Calculated properties

Within LDA, NiCuAl2 (space group P4/mmm) is found to have an enthalpy of formation of -0.48 eV/atom.

Within PBEsol, a Se substitutional on F in hexagonal H<sub>4</sub>PF (space group P6<sub>3</sub>mc) (1 in 6) (remark: doubtful) is found to have a largest local spin magnetic moment μ<sub>spin</sub> of 0.093 μB.

Within revPBE+D3, an Al substitutional on Zn in monoclinic Hg<sub>2</sub>ZnTe<sub>3</sub> (space group Cm) (1 in 5) is found to have a substitution energy of 0.02 eV.

Li2MnO2 (space group P-3m1) was studied in PBE, where its magnetic moment equals 1.00 μ_B/atom.

The (111) surface plane of L12 MnPt<sub>3</sub> (6.7 Å film) was studied in PBEsol, where its surface energy equals 2.05 J/m2.

Within PBE, the (001) surface plane of Pt2Mo-type VNi<sub>2</sub> (15.0 Å film) (remark: doubtful: it includes the strain energy of another functional's geometry) is found to have a surface energy of 2.94 J/m2.

Within SCAN, the (001) surface plane of monoclinic InGaAlN<sub>3</sub> (space group P2<sub>1</sub>) (4.9 Å film) is found to have an EA of 4.37 eV.

Within HSEsol, tetragonal LuBiV<sub>2</sub>O<sub>8</sub> (space group I-4) (remark: doubtful: it includes the strain energy of another functional's geometry) is found to have an energy relative to the composition-weighted average of BiVO<sub>4</sub> and LuVO<sub>4</sub> in their I41/a forms of 7.124 meV atom⁻¹.

The (100) surface of BaAl4 (space group I4/mmm) (18.1 Å film) was studied in PBE (remark: doubtful: it includes the strain energy of another functional's geometry), where its surface energy equals 0.75 J/m2.

The (100) surface plane of FeB-type hafnium monosilicide (10.2 Å film) was studied in PBE, where its vacuum work function equals 2.76 eV.

Within LDA, Al substituting for Si in GeSiO4 (space group I-4) (under +2.25% of biaxial strain in the (001) plane, 1 in 4) is found to have a total magnetic moment per cell of 1 μB and a largest local spin magnetic moment μ<sub>spin</sub> of 0.224 μB.

Within LDA, the (100) surface of ZrO2 (space group Pca21) (10.6 Å film) (remark: doubtful) is found to have an EA of 4.29 eV. In the lab, ZrO2 (phase not stated) shows an electron affinity of 2.07 eV.

monoclinic Sn<sub>3</sub>S<sub>2</sub>Se<sub>4</sub> (space group Cm) was studied in LDA, where its softest optical mode frequency at q = 0 (negative if unstable) equals 52.31 1/cm.

Within HSE06@PBE, v_Te^0 (next to 3 Bi and 3 Ge) in a sheet of GeBiSbTe4 (supercell size: 28 atoms) is found to have a calculated largest E<sub>g</sub> near the Fermi energy of 0.511 eV and a calculated ε(lowest unoccupied) − ε(highest occupied) of 0.177 eV.

Within PET-OMat-S (machine-learned potential), monoclinic GeCSi<sub>10</sub> (space group Cm) is found to have a V/N of 18.8 Å³/atom.

trigonal ZrSiC<sub>2</sub> (space group P3m1) was studied in LDA, where its calculated VBM–CBM gap equals 0.66 eV.

rock salt lithium chloride was studied in PBE+D3(BJ), where its calculated VBM–CBM gap equals 6.66 eV. As measured, it has a band gap of 9.4 eV (NaCl structure).

Within PBEsol, a neutral vacant Al site in hexagonal Mg<sub>7</sub>Al (space group P-6m2) (48-atom cell) is found to have a mean outward relaxation of the nearest neighbours around the defect of 0.004 Å and a greatest distance moved by any host atom of 0.027 Å.

The (11-20) surface of GaAlN2 (space group P3m1) (4.7 Å film) was studied in PBE0@PBE, where its E<sub>vac</sub> − E<sub>VBM</sub> equals 6.69 eV.

triclinic ordered Sn<sub>0.0625</sub>Ge<sub>0.1875</sub>Si<sub>0.75</sub> (space group P1) was studied in PBEsol, where its lattice parameter a equals 3.921 Å, its cell parameter along the b axis equals 8.755 Å and its lattice parameter c equals 10.37 Å.

monoclinic ScIn<sub>3</sub>Si<sub>4</sub>O<sub>14</sub> (space group C2) was studied in PBE (remark: doubtful: it includes the strain energy of another functional's geometry), where its energy relative to the composition-weighted average of In<sub>2</sub>Si<sub>2</sub>O<sub>7</sub> and Sc<sub>2</sub>Si<sub>2</sub>O<sub>7</sub> in their C2/m forms equals 2.227 meV atom⁻¹.

Within PBE, the (010) surface of Sc2InAlN4 (space group C2/m) (7.9 Å film) is found to have a surface energy of 2.05 J/m2.

Within PBE, a neutral vacant C site (site 2 of 3) in rhombohedral TiHf<sub>3</sub>C<sub>3</sub>N (space group R3m) (32-atom cell, from the pure elements) is found to have a formation energy E<sub>f</sub> of 1.46 eV.

Within PET-OMat-S (machine-learned potential), rhombohedral ordered PdTe<sub>1.75</sub>S<sub>0.25</sub> (space group R3) is found to have a Voigt–Reuss–Hill shear modulus of 13.02 GPa, a modulus of elasticity (Hill average) of 36.67 GPa and a highest phonon frequency at q = 0 for the cell used in the calculation of 225.0 1/cm.